DFT results

r2SCAN+D3(BJ) gives Mo2Nb2S7Se (#8) a mean distance from Nb to its 6 nearest neighbours of 2.462 Å.

r2SCAN predicts that Nb3O14Sr4Ta (#38) has a mean distance from Nb to its 6 nearest neighbours of 2.003 Å.

r2SCAN gives Nb4Se3S3 (Pm) a mean distance from Nb to its 6 nearest neighbours of 2.608 Å.

HSE06 predicts that Nb2O6Sn (#12) has a mean distance from Nb to its 6 nearest neighbours of 2.016 Å.